Computed values

Compound	Symmetry	Functional	Calculated electronic band gap [eV]
ScMnNiGe₂	I-4m2	DFT-r2SCAN	0.00
Sr₂Sn₃Ge	Imm2	DFT-r2SCAN	0.00
Na3Sr2F7	I4/mmm	DFT-HSE06	6.01
Rb₃Pd₂Br₇	I4/mmm	DFT-HSE06	1.14
ScCo₆Ge₆	P-62m	DFT-r2SCAN	0.00
potassium dibromotetranitroplatinate(IV)	P2₁/c	DFT-HSE06	3.11
Na₂BaPbCl₆	R3	DFT-HSE06	5.19
YScIn₆	P4/mmm	DFT-r2SCAN	0.00